Calculated properties

ordered Zr₀.₂₅Hf₀.₇₅O₂ (Pmmm, No. 47), neutral O vacancy (site 1 of 4), 24-atom supercell, referenced to the pure elements | DFT (PBEsol) | E_f: 7.0 eV
molybdenite (MoS₂) (P6₃/mmc, No. 194), neutral S vacancy, in the sulfur-rich limit, using a cell of 24 atoms | PBE+D3(BJ) | E_f: 3.3 eV
NbWS2Se2 (P-6m2), neutral S vacancy, 24-atom cell, from the pure elements | revPBE (remark: doubtful: it includes the strain energy of another functional's geometry) | E_f: 3.1 eV
Ta₂O₅ (Cmmm, No. 65), neutral Ta vacancy, in the oxygen-rich limit, using a cell of 28 atoms | DFT (PBE) | E_f: 3.2 eV
wurtzite AlAs (P63mc), neutral As vacancy, 36-atom cell, As-rich | PET-OMat-S (machine-learned potential) | E_f: 3.7 eV
MoNbSe₄ (P6̄m2, No. 187), neutral interstitial Nb, 24-atom supercell, referenced to the pure elements | r2SCAN+rVV10 (remark: doubtful: it includes the strain energy of another functional's geometry) | E_f: 0.7 eV
ordered Cd₀.₅Zn₀.₅S (P3m1, No. 156), neutral S vacancy (next to 3 Cd and 1 Zn), 36-atom supercell, referenced to the pure elements | DFT (PBEsol) (remark: doubtful: it includes the strain energy of another functional's geometry) | E_f: 2.4 eV
Ge₃Si₁₁ (Cm, No. 8), neutral Ge vacancy (site 3 of 3), in the germanium-rich limit, using a cell of 56 atoms | RPBE (remark: doubtful: it includes the strain energy of another functional's geometry) | E_f: 3.0 eV
WTaN₂ (P3m1, No. 156), neutral W-on-Ta antisite defect, -1.2% biaxial (0001) strain, 36-atom supercell, elemental reference states | DFT (PBEsol) | E_f: 1.9 eV
ordered Ga₀.₅Al₀.₅N (Pmc2₁, No. 26), neutral N vacancy (site 2 of 2), 32-atom supercell, referenced to the pure elements | MACE-MPA-0 (machine-learned potential) | E_f: 4.3 eV
In2GaAlN4 (I-4), neutral Al-on-Ga antisite, 32-atom cell, from the pure elements | DFT (PBE) | E_f: -1.8 eV
Hf2ZrSi3N8 (P1), neutral N vacancy (site 8 of 8), 28-atom cell, from the pure elements | DFT (PBEsol) | E_f: 3.2 eV
SnInAu₂Sb₂ (R3m, No. 160), neutral Sb vacancy (10-fold site), 24-atom supercell, referenced to the pure elements | PET-OMat-S (machine-learned potential) | E_f: 0.1 eV
ordered Si₀.₆₂₅Ge₀.₃₇₅ (P1, No. 1), neutral Si vacancy (site 2 of 5), in the germanium-rich limit, using a cell of 32 atoms | PBE+D2 (remark: doubtful: it includes the strain energy of another functional's geometry) | E_f: 3.0 eV
ordered Sc₀.₅In₀.₁₂₅Al₀.₃₇₅N (C2/m, No. 12), neutral N vacancy (next to 4 Al and 2 Sc), 48-atom supercell, referenced to the pure elements | DFT (PBE) | E_f: 3.3 eV
rutile IrO₂, neutral Ir vacancy, in the iridium-rich limit, using a cell of 24 atoms | DFT (PBE) (remark: doubtful: it includes the strain energy of another functional's geometry) | E_f: 2.7 eV
half-Heusler MnNiSb (F4̄3m, No. 216), neutral Sb vacancy, 24-atom supercell, referenced to the pure elements | DFT-LDA (remark: doubtful: it includes the strain energy of another functional's geometry) | E_f: 4.4 eV
rutile GeO₂, neutral Ge vacancy, in the oxygen-rich limit, using a cell of 24 atoms | DFT (PBEsol) (remark: doubtful: it includes the strain energy of another functional's geometry) | E_f: 5.9 eV
PbCa₆Sr (P4/mmm, No. 123), neutral interstitial Pb, 32-atom supercell, referenced to the pure elements | DFT (PBE) (remark: doubtful: it includes the strain energy of another functional's geometry) | E_f: -0.4 eV
cristobalite-type BAsO₄, neutral As-on-B antisite defect, 30-atom supercell, referenced to the pure elements | MACE-MPA-0 (machine-learned potential) | E_f: 4.8 eV
ordered AlP₀.₇₅As₀.₂₅ (Amm2, No. 38), neutral P-on-As antisite defect, -1.2% biaxial (001) strain, 32-atom supercell, elemental reference states | DFT (PBEsol) (remark: doubtful: it includes the strain energy of another functional's geometry) | E_f: -0.4 eV
ordered Mg₀.₂₅Zn₀.₇₅S₀.₅Se₀.₅ (P3m1, No. 156), neutral Mg vacancy, 32-atom supercell, referenced to the pure elements | PET-OMat-S (machine-learned potential) | E_f: 4.1 eV
ordered Mg₀.₅Cd₀.₂₅Zn₀.₂₅O (P3m1, No. 156), neutral Zn vacancy, 32-atom supercell, referenced to the pure elements | DFT (PBE) | E_f: 5.5 eV
Ag₂CsI₃ (Cmcm, No. 63), neutral interstitial Cs, 24-atom supercell, referenced to the pure elements | MACE-MPA-0 (machine-learned potential) | E_f: -1.4 eV
BaSr2P2O8 (R-3m), neutral P vacancy, 26-atom cell, from the pure elements | PET-OMat-S (machine-learned potential) | E_f: 12.9 eV
LuYSi₂O₇ (C2, No. 5), neutral interstitial O, 33-atom supercell, referenced to the pure elements | SevenNet-l3i5 (machine-learned potential) | E_f: 1.8 eV
MoN (P6₃/mmc, No. 194), neutral Mo vacancy (site 1 of 2), in the molybdenum-rich limit, using a cell of 32 atoms | PET-MAD-S 1.6 (machine-learned potential) | E_f: 0.6 eV
ordered GeS₀.₅Se₀.₅, neutral S vacancy in a sheet, 32-atom supercell, referenced to the pure elements | DFT-LDA (remark: doubtful) | E_f: 2.4 eV
MgZnGe2O6 (R3), neutral Ge vacancy (site 1 of 2), 40-atom cell, from the pure elements | SevenNet-0 (machine-learned potential) | E_f: 9.8 eV
MoSSe (P6̄m2, No. 187), neutral Se vacancy, 24-atom supercell, referenced to the pure elements | rev-vdW-DF2 | E_f: 2.7 eV
MoTiSe₄ (P6̄m2, No. 187), neutral Se vacancy (next to 3 Ti), 24-atom supercell, referenced to the pure elements | optB88-vdW (remark: doubtful: it includes the strain energy of another functional's geometry) | E_f: 1.5 eV
NiIrSi₂ (Pmn2₁, No. 31), neutral H interstitial, 32-atom supercell, referenced to the pure elements | PET-OMat-S (machine-learned potential) | E_f: 0.6 eV